Computed values

| crystal | symmetry | case | theory | remark | result |
|---|---|---|---|---|---|
| MoPtNi4 | F-43m, No. 216 | neutral Ni vacancy (V_Ni), 24-atom cell | HISS | - | density of states within about 0.4 eV of the Fermi level 0.410 states/eV per atom |
| scandium monosilicide(001) | Pnma, No. 62 | 5.3 Å film | DFT-LDA | doubtful: it includes the strain energy of another functional's geometry | surface energy 1.97 J/m2 |
| HgSn3SbAs(010) | P2_1/m, No. 11 | 4.1 Å film | HSE | - | calculated band gap 0.00 eV |
| TaTi5C4Si2 | P-3m1, No. 164 | vanadium-for-Ti substitution (site 1 of 3), 1 in 20 | GGA-PBEsol | - | substitution energy 0.58 eV |
| Sn3O4 | P21/c | Ir substituting for Sn (6-fold site), 1 in 12 | r2SCAN+rVV10 | - | substitution energy 3.69 eV |
| TaRhNiCu(100) | I-4m2, No. 119 | 7.6 Å film | WC | - | work function 4.37 eV |
| KNiAu3C6N6 | P312, No. 149 | neutral H in an interstitial position (H_i), 34-atom cell | r2SCAN+rVV10 | doubtful: the moment doesn't fit the electron count, so bands are partly filled on this k-mesh | calculated widest gap near the Fermi level 1.032 eV; calculated gap between filled and empty levels 0.000 eV |
| aluminium vanadate | P2/c, No. 13 | Mg-for-Al substitution (Mg_Al), 1 in 4 | DD-RSH-CAM | - | calculated widest gap near the Fermi level 2.644 eV; calculated gap between filled and empty levels 2.644 eV; net spin moment of the cell 1 μB; largest spin moment on one atom 0.491 μB |